DFT results

Rb2CuF5 in No. 123 | revPBE0 (remark: doubtful) | calculated maximum gap around the Fermi energy: 4.331 eV
YScCSe in No. 186 | PET-OMat-S (machine-learned potential) | cell volume per atom: 18 Å3/atom
Co2Ag2CuRu in No. 12 | r2SCAN+rVV10 (remark: doubtful: it includes the strain energy of another functional's geometry) | enthalpy of formation: 0.4 eV atom⁻¹
RhCo2Pt in I-4m2, (100) surface, 3.7 Å film | optB88-vdW | DOS within ~0.2 eV of EF: 1.590 states/eV per atom | spin polarization around the Fermi energy: -61.05 % | highest spin magnetic moment among all atomic sites: 1.983 μ_B
Sb2S2Se in R3m, As substituting for Se, 1 in 7 | r2SCAN+D3(BJ) | energy of substitution: 0.9 eV
ZrMnRh2 in Fm-3m, (110) surface, 4.4 Å film | DFT-HSE06 (remark: doubtful: it includes the strain energy of another functional's geometry) | E_surf: 1.9 J/m2
rhombohedral perovskite lanthanum gallate, Mo substituting for Ga (Mo_Ga), 1 in 8 | DFT-HSE06 | calculated HOMO-LUMO energy gap ΔEHL: 3.143 eV | total magnetic moment per cell: 3 μ_B | highest spin magnetic moment among all atomic sites: 1.828 μ_B
WMn2 in No. 227, Ti substituting for Mn (Ti_Mn), 1 in 16 | OFR2 | DOS within ~0.4 eV of EF: 1.322 states/eV per atom